Simulation summary

Crystal & Symmetry & Case & Theory & Strain along the (11$\bar{2}$0) plane normal [%] \\
\hline
hcp Y & P63/mmc & +1.5% biaxial strain in the (11-20) plane & DFT (PBEsol) & -0.921 \\
Ge5Si & P3m1 & +0.75% biaxial strain in the (11-20) plane & DFT (PBEsol) & -0.341 \\
rhombohedral Ca$_2$PI & R$\bar{3}$m & -2.4% equibiaxial strain in (11$\bar{2}$0) & DFT (PBEsol) & 1.400 \\
2H-silicon carbide & P6$_3$mc & +0.8% equibiaxial strain in (11$\bar{2}$0) & DFT (PBEsol) & -0.252 \\
alpha-germanium telluride & R3m & +1% equibiaxial strain in (11$\bar{2}$0) & DFT (PBEsol) & -0.450 \\